At the HSE06 level, Na$_{3}$U$_{2}$NpS$_{6}$ (#12) shows a calculated VBM–CBM gap of 0.36 eV. At the r²SCAN+rVV10 level, AgBr2Cl (Cm) shows a ΔE(VB1–VB2) of 0.78 eV. At the r²SCAN+rVV10 level, PbPtI$_{6}$ (#12) shows a ⟨q$_{Bader}$⟩(Pb) of 1.01 e, a ⟨q$_{Bader}$⟩(Pt) of 0.12 e and a ⟨q$_{Bader}$⟩(I) of -0.19 e. According to r2SCAN, Zr$_{4}$AlSnN$_{2}$ (#187) has a real part of the dielectric constant at a wavelength of 633 nm of 4.5 and an imaginary part of the dielectric function at 633 nm of 19. At the r²SCAN+rVV10 level, In$_{3}$Te (#139) shows a L* value of 87, a CIELAB a* of -1, a b* of 2 and a colour coordinate C* (CIELAB) of 2. According to r2SCAN, La$_{2}$YCo$_{2}$ (#15) has an orbital-resolved DOS at E$_{F}$ for La 5d (eV⁻¹ per La atom) of 0.62, an orbital-resolved DOS at E$_{F}$ for La 4f (eV⁻¹ per La atom) of 0.048, an orbital-resolved DOS at E$_{F}$ for Y 4d (eV⁻¹ per Y atom) of 0.66 and an orbital-resolved DOS at E$_{F}$ for Co 3d (eV⁻¹ per Co atom) of 0.42. At the r2SCAN level, Sr$_{3}$Zn$_{2}$Ga (#123) shows a Ga NQCC (absolute value) of 12.8 MHz and a highest nuclear quadrupole resonance frequency of gallium of 6.39 MHz. At the r²SCAN+U level, RbYPuCl$_{6}$ (#163) shows a site-resolved magnetic moment (Y) of 0.03 μB and a site-resolved magnetic moment (Pu) of 5.46 μB. According to r²SCAN+U, VPO$_{4}$·2H$_{2}$O (#14) has a net spin moment of 0.17 Bohr magnetons per atom. At the r2SCAN level, Sc$_{3}$Pd$_{2}$Zn (#123) shows a Zn NQCC (absolute value) of 4.66 MHz and a highest nuclear quadrupole resonance frequency of zinc of 1.40 MHz. At the r2SCAN level, SrLaMnN4 (P21/m) shows a Pugh's ductility index (B/G) of 2.33, a longitudinal sound velocity of 4.66 km/s, a shear sound velocity of 2.43 km/s, a v$_{m}$ of 2.72 km/s, a Debye temp. of 324 K and a minimum lattice thermal conductivity of 0.85 W m⁻¹ K⁻¹. At the r2SCAN level, CaLaAu$_{10}$ (#47) shows a ⟨q$_{Bader}$⟩(Ca) of 1.52 e, a ⟨q$_{Bader}$⟩(La) of 1.79 e and a ⟨q$_{Bader}$⟩(Au) of -0.33 e.